First-principles data

| formula | symmetry | method | result |
|---|---|---|---|
| Rb2ReBr2Cl4 | I4/mmm | r²SCAN+rVV10 shifted to the HSE06 gap | refractive index at 589 nm (across c) 1.93; refractive index at 589 nm (along c) 2.03 |
| C12H8CoN8 | P-1 | r²SCAN+rVV10 shifted to the HSE06 gap | refractive index at 589 nm (at 28° from a) 1.70; refractive index at 589 nm (at 51° from b) 2.12; refractive index at 589 nm (at 11° from c) 2.28 |
| RbCr3O8 | C2/m | r²SCAN+U shifted to the HSE06 gap | refractive index at 589 nm (at 15° from c) 2.14; refractive index at 589 nm (at 23° from a) 2.20; refractive index at 589 nm (at 9° from b) 2.23 |
| Rb3Sc(BO3)2 | P-3m1 | r²SCAN shifted to the HSE06 gap | refractive index at 589 nm (across c) 1.73; refractive index at 589 nm (along c) 1.67 |